{"compound": "GaZn2La3", "space_group": "Cmmm", "method": "r2SCAN", "interband imaginary permittivity ε″ at 3 eV": 8.7, "interband imaginary permittivity ε″ at 5 eV": 6.4}
{"compound": "TiInCuS4", "space_group": "Imma", "method": "r2SCAN", "interband imaginary permittivity ε″ at 0.5 eV": 5.0, "interband imaginary permittivity ε″ at 0.75 eV": 5.2, "interband imaginary permittivity ε″ at 1 eV": 10, "interband imaginary permittivity ε″ at 1.25 eV": 13, "interband imaginary permittivity ε″ at 1.5 eV": 17, "interband imaginary permittivity ε″ at 2 eV": 7.4}